First-principles data

[r2SCAN] aragonite-type praseodymium borate, at 300 kelvin: upper cut-off frequency enclosing 50% of the integrated spectral thermal conductivity κ(ω) for 100 nm grains = 80 1/cm, upper cut-off frequency enclosing 90% of the integrated spectral thermal conductivity κ(ω) for 100 nm grains = 246 1/cm
[r2SCAN] TeZr2 (space group Pnma), at 300 kelvin: upper cut-off frequency enclosing 50% of the integrated spectral thermal conductivity κ(ω) for 100 nm grains = 66 1/cm, upper cut-off frequency enclosing 90% of the integrated spectral thermal conductivity κ(ω) for 100 nm grains = 131 1/cm
[r2SCAN] BiBrCdS2 (space group C2/m), at 300 kelvin: upper cut-off frequency enclosing 50% of the integrated spectral thermal conductivity κ(ω) for 100 nm grains = 39 1/cm, upper cut-off frequency enclosing 90% of the integrated spectral thermal conductivity κ(ω) for 100 nm grains = 149 1/cm
[r2SCAN] Na6S4Zn (space group P6_3mc), at 300 kelvin: upper cut-off frequency enclosing 50% of the integrated spectral thermal conductivity κ(ω) for 100 nm grains = 50 1/cm, upper cut-off frequency enclosing 90% of the integrated spectral thermal conductivity κ(ω) for 100 nm grains = 153 1/cm
[r2SCAN] Ba2C2F3GdO6 (space group Pbcn), at 600 kelvin: upper cut-off frequency enclosing 50% of the integrated spectral thermal conductivity κ(ω) for 100 nm grains = 41 1/cm, upper cut-off frequency enclosing 90% of the integrated spectral thermal conductivity κ(ω) for 100 nm grains = 107 1/cm
[r2SCAN] B5CuO10Tb (space group Ibam), at 300 kelvin: upper cut-off frequency enclosing 50% of the integrated spectral thermal conductivity κ(ω) for 100 nm grains = 101 1/cm, upper cut-off frequency enclosing 90% of the integrated spectral thermal conductivity κ(ω) for 100 nm grains = 487 1/cm
[r2SCAN] calcium zinc oxysulfide (CaZnOS) (space group Cmc2_1), at 600 kelvin: upper cut-off frequency enclosing 50% of the integrated spectral thermal conductivity κ(ω) for 100 nm grains = 76 1/cm, upper cut-off frequency enclosing 90% of the integrated spectral thermal conductivity κ(ω) for 100 nm grains = 199 1/cm
[r2SCAN+U] CrInO6Sr3 (space group R-3c), at 300 kelvin: upper cut-off frequency enclosing 50% of the integrated spectral thermal conductivity κ(ω) for 100 nm grains = 84 1/cm, upper cut-off frequency enclosing 90% of the integrated spectral thermal conductivity κ(ω) for 100 nm grains = 204 1/cm